r2SCAN-D4//ωB97X-D3(BJ) run on gas-phase dissociative electron attachment e⁻ + ZrF(NMe2)2 → ZrF(NMe2) + NMe2⁻ (remark: not checked against measurements; a ground state's spin is unsure) finished: thermochemical threshold energy at 0 K = 3.45 eV
B2GP-PLYP-D3(BJ)//ωB97X-D3(BJ) run on dissociative ionization of gaseous Ta(GeH3)Cl4 by electron impact to give TaCl4 + GeH3⁺ + 2 e⁻ (remark: not checked against measurements) finished: thermochemical threshold energy at 0 K = 9.93 eV
B2GP-PLYP-D3(BJ)//ωB97X-D3(BJ) run on gas-phase ion-pair formation e⁻ + (CF3CO)2O → CF3C(O)OCO⁻ (as loosely held pieces) + CF3⁺ + e⁻, parent molecule: trifluoroacetic anhydride (remark: not checked against measurements) finished: thermochemical threshold energy at 0 K = 8.56 eV
CCSD(T)//ωB97X-D3(BJ) run on the gas-phase dissociative electron attachment e⁻ + EtPO3H2 → CH3CH2P(O)OH⁻ + OH, parent molecule: ethylphosphonic acid (remark: not checked against measurements) finished: thermochemical threshold energy at 0 K = 3.28 eV
PBE0-D3(BJ)//ωB97X-D3(BJ) run on gas-phase dissociative electron attachment e⁻ + SiHMe → SiMe⁻ + H (remark: not checked against measurements) finished: thermochemical threshold energy at 0 K = 2.16 eV
B2GP-PLYP-D3(BJ)//ωB97X-D3(BJ) run on gas-phase dissociative electron attachment e⁻ + AuMe(PMe3) → AuMe⁻ + PMe3 (remark: not checked against measurements) finished: thermochemical threshold energy at 0 K = 1.55 eV
B2GP-PLYP-D3(BJ)//ωB97X-D3(BJ) run on gas-phase ion-pair formation e⁻ + MgCl(SMe) → Mg(SMe)⁺ + Cl⁻ + e⁻ (remark: not checked against measurements) finished: thermochemical threshold energy at 0 K = 8.22 eV
PBE0-D3(BJ)//ωB97X-D3(BJ) run on gas-phase dissociative electron attachment e⁻ + tBuOH → (CH3)2COH + CH3⁻, parent molecule: tert-butanol (remark: not checked against measurements) finished: thermochemical threshold energy at 0 K = 3.50 eV
B2GP-PLYP-D3(BJ)//ωB97X-D3(BJ) run on gas-phase dissociative electron attachment e⁻ + SiMe3(Me-amd) → SiMe2(Me-amd) + CH3⁻, Me-amd: N,N'-dimethylacetamidinato (remark: not checked against measurements) finished: thermochemical threshold energy at 0 K = 3.56 eV
PBE0-D3(BJ)//ωB97X-D3(BJ) run on reaction NiF3(g) + e⁻ → NiF2(g) + F⁻(g) (remark: not checked against measurements) finished: thermochemical threshold energy at 0 K = -1.28 eV
CCSD(T)//ωB97X-D3(BJ) run on reaction ReO(OH)(g) + e⁻ → Re(OH)(g) + O⁻(g) (remark: not checked against measurements; some of this molecule's thresholds have a large triples correction) finished: thermochemical threshold energy at 0 K = 5.29 eV
CCSD(T)//ωB97X-D3(BJ) run on dissociative electron ionisation of an isolated (CH2SiH3)2 molecule into SiH3CHCH2SiH3⁺, atomic hydrogen and 2 outgoing electrons, parent molecule: 1,4-disilabutane (remark: not checked against measurements) finished: thermochemical threshold energy at 0 K = 11.00 eV
r2SCAN-D4//ωB97X-D3(BJ) run on dissociative electron ionisation of an isolated CH2Br molecule into CHBr⁺, atomic hydrogen and 2 outgoing electrons (remark: not checked against measurements) finished: thermochemical threshold energy at 0 K = 13.35 eV
r2SCAN-D4//ωB97X-D3(BJ) run on SiH3⁻ + Ge(SiH3)3 fragmentation channel in DEA to gaseous Ge(SiH3)4 (remark: not checked against measurements) finished: thermochemical threshold energy at 0 K = 1.52 eV
PBE0-D3(BJ)//ωB97X-D3(BJ) run on gas-phase dissociative ionization e⁻ + NiCl2(SMe2) → NiCl2⁺ + Me2S + 2 e⁻ (remark: not checked against measurements; a ground state's spin is unsure) finished: thermochemical threshold energy at 0 K = 12.42 eV
ωB97M-V//ωB97X-D3(BJ) run on the gas-phase ion-pair formation e⁻ + SiH2(OEt) → SiH2⁻ + OEt⁺ (rearranged) + e⁻ (remark: not checked against measurements) finished: thermochemical threshold energy at 0 K = 8.84 eV
r2SCAN-D4//ωB97X-D3(BJ) run on SiH3⁻ + B(SiH3) fragmentation channel in DEA to gaseous B(SiH3)2 (remark: not checked against measurements; a structure keeps a stray imaginary mode) finished: thermochemical threshold energy at 0 K = 2.12 eV
PBE0-D3(BJ)//ωB97X-D3(BJ) run on the gas-phase ion-pair formation e⁻ + MgCl(NMe2) → MgCl⁺ + NMe2⁻ + e⁻ (remark: not checked against measurements) finished: thermochemical threshold energy at 0 K = 10.05 eV
ωB97M-V//ωB97X-D3(BJ) run on gas-phase dissociative electron attachment e⁻ + SiMe(OMe)3 → SiMe(OMe)2⁻ + OCH3 (remark: not checked against measurements) finished: thermochemical threshold energy at 0 K = 4.04 eV
ωB97M-V//ωB97X-D3(BJ) run on gas-phase ion-pair formation e⁻ + Hnacnac → CH3NHC(CH2)CHC(CH3)NCH3⁺ (rearranged) + H⁻ + e⁻, parent molecule: N,N'-dimethyl-2,4-pentanediimine (enamine) (remark: not checked against measurements) finished: thermochemical threshold energy at 0 K = 9.52 eV
PBE0-D3(BJ)//ωB97X-D3(BJ) run on gas-phase dissociative ionization e⁻ + GaH3(SMe2) → GaH2(SMe2) + H⁺ + 2 e⁻ (remark: not checked against measurements) finished: thermochemical threshold energy at 0 K = 16.99 eV
ωB97M-V//ωB97X-D3(BJ) run on gas-phase ion-pair formation e⁻ + Se(NMe2) → Se⁻ + NMe2⁺ + e⁻ (remark: not checked against measurements; a ground state's spin is unsure; the ion is taken intact, though it has a lower isomer) finished: thermochemical threshold energy at 0 K = 9.29 eV
PBE0-D3(BJ)//ωB97X-D3(BJ) run on gas-phase dissociative electron attachment e⁻ + AlH(NMe2)2 → Al(NMe2)2⁻ + H (remark: not checked against measurements) finished: thermochemical threshold energy at 0 K = 2.41 eV
ωB97M-V//ωB97X-D3(BJ) run on dissociative electron ionisation of an isolated MoH2Cl2 molecule into MoHCl2⁺, atomic hydrogen and 2 outgoing electrons (remark: not checked against measurements) finished: thermochemical threshold energy at 0 K = 11.31 eV
B2GP-PLYP-D3(BJ)//ωB97X-D3(BJ) run on dissociative electron ionisation of an isolated RhFCl2 molecule into RhFCl⁺, atomic chlorine and 2 outgoing electrons (remark: not checked against measurements; a ground state's spin is unsure) finished: thermochemical threshold energy at 0 K = 12.44 eV
PBE0-D3(BJ)//ωB97X-D3(BJ) run on gas-phase dissociative ionization e⁻ + Mo(CO)3(PMe3) → Mo(CO)3⁺ + PMe3 + 2 e⁻ (remark: not checked against measurements) finished: thermochemical threshold energy at 0 K = 9.93 eV
PBE0-D3(BJ)//ωB97X-D3(BJ) run on gas-phase dissociative ionization e⁻ + Ti(OiPr) → Ti⁺ + OiPr + 2 e⁻ (remark: not checked against measurements; a ground state's spin is unsure) finished: thermochemical threshold energy at 0 K = 10.62 eV
PBE0-D3(BJ)//ωB97X-D3(BJ) run on the gas-phase dissociative ionization e⁻ + AsMe → As⁺ + CH3 + 2 e⁻ (remark: not checked against measurements; an atom's spin-orbit lowering may be too small) finished: thermochemical threshold energy at 0 K = 12.24 eV
ωB97M-V//ωB97X-D3(BJ) run on the gas-phase dissociative electron attachment e⁻ + SiFClBrI → SiFBrI⁻ + Cl (remark: not checked against measurements) finished: thermochemical threshold energy at 0 K = 1.51 eV
CCSD(T)//ωB97X-D3(BJ) run on the gas-phase ion-pair formation e⁻ + Ge(NH2)3 → Ge(NH2)2⁺ + NH2⁻ + e⁻ (remark: not checked against measurements) finished: thermochemical threshold energy at 0 K = 9.45 eV
ωB97M-V//ωB97X-D3(BJ) run on gas-phase dissociative ionization e⁻ + AsH(iPr) → As(iPr)⁺ + H + 2 e⁻ (remark: not checked against measurements) finished: thermochemical threshold energy at 0 K = 10.75 eV
PBE0-D3(BJ)//ωB97X-D3(BJ) run on gas-phase ion-pair production with cation rearrangement (e⁻ + (CF3)2CHOH → CF3CH(O)CF3⁺ + H⁻ + e⁻), parent molecule: hexafluoroisopropanol (remark: not checked against measurements) finished: thermochemical threshold energy at 0 K = 12.07 eV